Calculated properties

An O atom (bonded to 2 Ga and 1 Zn; to 1 In, 2 Ga and 1 Zn without the defect; 3.22 Å from the defect) at interstitial H (charge +1; as a hydroxyl; nearest metals In at 2.6 Å, In at 2.7 Å, Ga at 3.0 Å, Ga at 3.0 Å and Zn at 3.4 Å) in amorphous InGaZnO4 was studied in HSE06 on r2SCAN geometries (remark: such values missed their lab check; a learned potential made the glass), where its quadrupole coupling C_Q of ¹⁷O equals 3.90 MHz.